Calculated properties

| Compound | Space group | Theory | Formation enthalpy [eV/atom] |
|---|---|---|---|
| NaAuNpTe3 | Cmcm | r2SCAN+rVV10 | -0.88 |